Calculated properties

| compound | symmetry | case | functional | result |
|---|---|---|---|---|
| KPdCr2O8 | P-3 | - | r2SCAN | magnetic moment 0.00 μB per atom |
| RuMn2Cr | Fm-3m, cubic | - | r2SCAN | heat of formation -0.15 eV per atom |
| C5H8N2O3 | P21 | - | r²SCAN+rVV10 | shear modulus 7.5 GPa; Young's modulus 20.1 GPa; Poisson's ratio σ 0.33; mass per unit volume 1.64 g/cm3; bulk modulus under hydrostatic loading 18.2 GPa; universal elastic anisotropy index 3.0 |
| Zn3IrRh2Zr3 | P-62m, hexagonal | Mössbauer signal from 193Ir nuclei | r2SCAN | isomer shift at Ir nuclei with respect to a metallic Ir absorber 0.94 mm/s |
| MgBa3Sb2O9 | P6_3/mmc, hexagonal | - | r2SCAN | bulk-to-shear modulus ratio 1.93; longitudinal sound velocity vL 5.43 km/s; shear sound velocity 3.01 km/s; mean acoustic wave velocity 3.35 km/s; T_Debye 411 K; κL,min 1.1 W/(m K) |
| AlCuPd6 | P4/mmm, tetragonal | - | r2SCAN | heat of formation -0.33 eV per atom |
| Al5PtPdBa | Imm2, orthorhombic | - | r2SCAN | computed band gap 0.00 eV |
| Sr2YPt4Sn3 | P-4m2 | - | r2SCAN | yttrium 4d occupation number per atom 2.1; band center ε_4d − EF of occupied Y states -2.76 eV; platinum 5d occupation number per atom 9.2; band center ε_5d − EF of occupied Pt states -3.36 eV; tin 5s occupation number per atom 1.5; band center ε_5s − EF of occupied Sn states -7.87 eV |